Ruddlesden-Popper barium orthostannate by r²SCANh → calculated largest energy gap near the Fermi level 4.373 eV, calculated energy of the lowest unoccupied state relative to the highest occupied state 4.373 eV
rutile VO2 [P42/mnm], Cd substituting for V, 1 in 8 by HSE06 hybrid DFT (remark: doubtful: it includes the strain energy of another functional's geometry) → energy of substitution 4.60 eV
PdGeS3 [C2/m], Ga dopant on a Ge site, 1 in 6 by SevenNet-0 (machine-learned potential) (remark: doubtful: it includes the strain energy of another functional's geometry) → energy of substitution -0.29 eV
SrSb2O6 [C2/m] by MS2 → CBM effective mass 0.40 m_e